Computed values

isotropic Eliashberg theory in r2SCAN run on Y4NiS3 (P2/c) finished: superconducting critical temperature Tc (isotropic Migdal–Eliashberg, r2SCAN, with any spin–orbit coupling correction) = 0.0 K
r2SCAN+rVV10 run on LaZnSbO (P4/nmm) finished: magnetization M = 0.0 μ_B/atom